First-principles data

With PET-OMAD-S (machine-learned potential), we obtain for ScNi5 (space group F-43m) (-0.8% biaxial strain in the (111) plane) an elastic strain energy of 1.592 meV atom⁻¹ and a mean in-plane stress σ_∥ (positive = tensile) of -2.750 GPa. Calculations on BSi2As (space group I-42d) (-0.75% biaxial strain in the (001) plane) with DFT-r2SCAN yield an elastic strain energy of 1.346 meV atom⁻¹ and a mean in-plane stress σ_∥ (positive = tensile) of -1.804 GPa. With HSEsol, we obtain for Cu2ZnSnSeTe3 (space group Cm, monoclinic) (biaxial ε_∥ = +3%, (001) plane) an elastic strain energy of 9.959 meV atom⁻¹ and a mean in-plane stress σ_∥ (positive = tensile) of 1.948 GPa. Calculations on InAlP2 (space group I-42d) (-3% biaxial strain in the (001) plane) with DFT (LDA) yield an elastic strain energy of 14.99 meV atom⁻¹ and a mean in-plane stress σ_∥ (positive = tensile) of -3.715 GPa. Calculations on B1 SrSe (biaxial ε_∥ = -3.6%, (001) plane) with DFT-PBEsol yield an elastic strain energy of 33.17 meV atom⁻¹ and a mean in-plane stress σ_∥ (positive = tensile) of -5.409 GPa. With DFT-r2SCAN, we obtain for Cu2HgSiSeS2Te (space group Cm) (-1.5% uniaxial strain along [100]) an elastic strain energy of 1.467 meV atom⁻¹ and a tension-positive uniaxial stress of -1.399 GPa. Calculations on zinc-blende BeS (space group F-43m) (-1% uniaxial strain along [110]) with r2SCAN+D3(BJ) yield an elastic strain energy of 0.882 meV atom⁻¹ and a tension-positive uniaxial stress of -1.839 GPa. With PET-MAD-S 1.6+D3(BJ) (machine-learned potential), we obtain for stannite Cu2HgSnSe4 ([001]–[110] shear strain: +3%) an elastic strain energy of 1.843 meV atom⁻¹ and a tangential stress of 0.820 GPa. With WC, we obtain for Li4CuNBrCl (space group Imm2, orthorhombic) (biaxial ε_∥ = -0.5%, (010) plane) an elastic strain energy of 0.291 meV atom⁻¹ and a mean in-plane stress σ_∥ (positive = tensile) of -0.575 GPa. Calculations on ZnHgSe2 (zinc mercury selenide) (space group Cm, monoclinic) (uniaxial strain ε = -1% along [001]) with DFT-r2SCAN yield an elastic strain energy of 0.435 meV atom⁻¹ and a tension-positive uniaxial stress of -0.536 GPa. With rVV10, we obtain for ScInSb2S6 (space group R3m, rhombohedral) (biaxial ε_∥ = -3%, (0001) plane) an elastic strain energy of 16.72 meV atom⁻¹ and a mean in-plane stress σ_∥ (positive = tensile) of -3.871 GPa. With r2SCAN+D3(BJ), we obtain for monoclinic As2Se3 (space group P21/c, monoclinic) (uniaxial strain ε = -2% along [001]) an elastic strain energy of 2.600 meV atom⁻¹ and a tension-positive uniaxial stress of -1.560 GPa.